{"formula": "YV6Sn6", "sg": "P6/mmm", "xc": "r²SCAN+rVV10", "density [g/cm³]": 7.75, "energy above competing phases [meV/atom]": -2, "cohesive energy [eV/atom]": 4.51, "states at Fermi level [per eV per atom]": 0.31}
{"formula": "Cs2RuO4 (cesium ruthenate)", "sg": "Pnma", "xc": "r2SCAN", "density [g/cm³]": 4.51, "cohesive energy [eV/atom]": 4.21}
{"formula": "Ga2VO4", "sg": "P4122", "xc": "r²SCAN+U+rVV10", "density [g/cm³]": 5.84, "energy above competing phases [meV/atom]": 29}
{"formula": "ZrNi4P2", "sg": "P42/mnm", "xc": "r2SCAN", "density [g/cm³]": 7.64, "energy above competing phases [meV/atom]": -20, "cohesive energy [eV/atom]": 5.29, "states at Fermi level [per eV per atom]": 0.82}